Simulation summary

r²SCAN+rVV10 gives the reaction Si3H8(g) → Si2H5* + SiH3* (dissociative adsorption) at two neighbouring atoms of a step's edge (bare Si and bare Si) on otherwise H-terminated Si(001)-(2×1) with nonrebonded SB steps (4.73 nm² cell) (remark: not checked against measurements) a pre-reaction adsorption energy, negative when bound of -0.47 eV and an E_rxn (product vs. separated reactants) of -2.47 eV. rev-vdW-DF2//r²SCAN+rVV10 gives the etch step (*NH)3SiF + H2O(g) → (*NH)2SiF(OH) + *NH2 (H2O breaking the Si-N back bond; NH in place of three of the site's O neighbours) on silanol-terminated alpha-cristobalite SiO2 (101) surface, 4.9 OH nm⁻², all single silanols (1.63 nm² cell) (remark: not checked against measurements) a binding energy of the reactant on the surface before reaction (negative if bound) of -0.68 eV, a product energy with respect to the separated reactants of 0.06 eV and a reaction energy ΔE = E(product) − E(separated reactants), most favorable site found of -0.48 eV. HSE06-D3(BJ)//r²SCAN+rVV10 predicts that the etch step Cl2(g) → Cl (held as an anion, near the surface but with no covalent bond to it) + Cl (on the site's own Si and its neighbour Ge), with the surface's Si-Ge (the named bond) parted (the first reaction of Cl2 near the Si-Ge dimer bond of (*Ge)(*GeCl)(*Si)SiCl) on Si0.5Ge0.5(100)-(2×1) slab with every dimer atom bonded to a single Cl (1.22 nm² cell) (remark: not checked against measurements; one random arrangement of the alloy) has a binding energy of the reactant on the surface before reaction (negative if bound) of -0.21 eV and a product energy with respect to the separated reactants of -0.05 eV.